Simulation summary

GGA-PBEsol predicts that Na3As-type Na3Sb(0001) surface (14.2 Å film) has an ionization potential of 2.83 eV. When Na3Sb (P63/mmc) is measured, the ionisation energy is 3.1 eV (film, photoelectric threshold energy, photoemission threshold).
GGA-PBEsol predicts that AlAuAsBr(010) surface (space group Cc) (13.7 Å film) has an ionization potential of 5.30 eV.
PBE+D3(BJ) predicts that a sheet of ZrSSe (space group P3m1) (3 layers) (remark: doubtful) has an ionization potential of 5.71 eV.
GGA-PBEsol predicts that the (010) surface of In2GaP3 (space group Imm2) (18.2 Å film) has an ionization potential of 5.07 eV.
LDA predicts that CuPt-ordered Ga2PAs(11-20) surface (space group R3m) (5.8 Å film) has an ionization potential of 5.35 eV.
GGA-PBEsol gives a (110)-oriented surface of thortveitite (Sc2Si2O7) (10.1 Å film) an ionization potential of 7.23 eV.
GGA-PBEsol gives Ag2Se(100) surface (space group Cmcm) (4.6 Å film) an ionization potential of 5.53 eV.
PBE+rVV10L gives Sn2SiGe3(100) surface (space group Imm2) (8.3 Å film, hydrogen-capped) an ionization potential of 4.41 eV.
GGA-PBE gives the (11-20) surface of GaAlPSb (space group P3m1) (4.1 Å film) an ionization potential of 5.26 eV.
GGA-PBEsol gives beta-Si3N4(0001) surface (7.3 Å film) an ionization potential of 5.82 eV.
LDA gives a sheet of InTe (space group P63/mmc) (3 layers) an ionization potential of 5.12 eV.
LDA gives ZnCdSe2(010) surface (space group Pmc21) (7.2 Å film) an ionization potential of 5.67 eV.
GGA-PBEsol gives Mg3HgS2Te2(11-20) surface (space group P3m1) (8.6 Å film) an ionization potential of 5.51 eV.
HSE06@PBE gives KAsF6(11-20) surface (space group R-3) (11.1 Å film) an ionization potential of 11.40 eV.
GGA-PBE gives HInO2(100) surface (space group Pmn21) (10.0 Å film) an ionization potential of 6.49 eV.
GGA-PBEsol gives β-CuI(10-10) surface (space group P63mc) (3.6 Å film) an ionization potential of 4.61 eV. Measurements on CuI (F-43m) find an ionisation energy of 6 eV (photoemission threshold).